{"compound": "clean Si-Co-Si trilayer-terminated CoSi2(111)", "system": "surface Si atom (bonded to 3 Co and 2 Si, and to Cl and Ti of the adsorbate; 0.1 Å below the adsorbate-free surface's top heavy atom) beside reacted TiCl4 (split into Cl3Ti (on Co and Si) and Cl (on Co and Si)), coverage 0.91 × 10¹⁴ cm⁻²", "method": "r²SCAN+rVV10", "remark": "other products may be lower", "shortest bond length Si-Co [Å]": 2.21, "longest bond length Si-Co [Å]": 2.28, "shortest bond length Si-Si [Å]": 2.53, "longest bond length Si-Si [Å]": 2.54, "bond length Si-Cl (to the adsorbate) [Å]": 2.22, "bond length Si-Ti (to the adsorbate) [Å]": 2.65}
{"compound": "monoclinic hafnium oxide", "space_group": "P21/c", "system": "complex formed by tin incorporated on the hafnium sublattice and nitrogen incorporated on the oxygen sublattice, charge +4, at a 3-fold site of O, C1 symmetry, local vibrational mode: the 2nd highest of 2, an asymmetric O-N-O stretch", "method": "RPBE at r²SCAN's lattice", "remark": "its lab check passed, but had no case like this", "harmonic wavenumber [cm-1]": 871}